Calculated properties

Formula & Space group & Functional & Result \\
\hline
CaZn$_5$O$_6$ & P3m1 & DFT (PBEsol) & D$_{calc}$ 5.096 g/cm^3; ⟨d$_{NN}$⟩ 1.982 Å; a-axis length 3.303 Å; c-axis lattice parameter 15.96 Å; mean bond length between the Ca site and its 4 nearest neighbours 2.151 Å \\
Al$_4$C$_2$Ge & R3m & DFT-LDA & D$_{calc}$ 3.444 g/cm^3; ⟨d$_{NN}$⟩ 2.106 Å; a-axis length 3.188 Å; c-axis lattice parameter 33.61 Å; mean bond length between the Ge site and its 4 nearest neighbours 2.890 Å \\
Pb$_4$Ge$_3$Sn & Pmm2 & DFT-LDA & D$_{calc}$ 7.559 g/cm^3; ⟨d$_{NN}$⟩ 2.700 Å; a-axis length 4.328 Å; lattice parameter b 4.477 Å; mean bond length between the Pb site and its 4 nearest neighbours 2.874 Å \\
Ag$_3$Au$_3$Sn$_2$ & R$\bar{3}$m & DFT (PBE) & D$_{calc}$ 12.05 g/cm^3; ⟨d$_{NN}$⟩ 2.886 Å; a-axis length 4.833 Å; c-axis lattice parameter 23.54 Å; mean bond length between the Au site and its 8 nearest neighbours 2.916 Å \\